Task: estimate the transition-state theory on r2SCAN+rVV10 result for dicobalt hexacarbonyl tert-butylacetylene adsorbed on a full inhibitor layer of (dimethylamino)trimethylsilane (bound by SiMe3(NMe2) + H* → SiC3H9* + C2H7N; 2.8 per nm²) on non-crystalline SiO2 with 4.1 surface OH groups per square nanometer (in-plane cell area 1.45 nm², pressure of the gas 10 Pa) (remark: not checked against measurements; one patch of a glass that a learned potential made; the slab has a lower form; with estimated vibrations).
Answer: lg θ_eq for molecular adsorption at 250 °C, with no reactions considered -9.8